Calculated properties

intermetallic EuRhIn (Pnma, #62) by r2SCAN meta-GGA → nearest neighbours (Rh–In) 2.77 Å, nearest neighbours (Eu–Rh) 3.09 Å
intermetallic CeNiSn (P6$_3$/mmc, #194) by r2SCAN meta-GGA → nearest neighbours (Ni–Sn) 2.61 Å, nearest neighbours (Ce–Ni) 3.23 Å
C$_6$H$_{10}$Cu$_2$N$_{20}$ (P2$_1$/c, #14) by r²SCAN+rVV10 → nearest neighbours (C–H) 1.08 Å, nearest neighbours (N–N) 1.14 Å, nearest neighbours (C–N) 1.32 Å, nearest neighbours (Cu–N) 1.98 Å
Rb$_2$Y$_2$HfS$_6$ (rubidium yttrium hafnium sulfide) (C2/m, #12) by r²SCAN+rVV10 → nearest neighbours (Hf–S) 2.57 Å, nearest neighbours (Y–S) 2.73 Å, nearest neighbours (Rb–S) 3.28 Å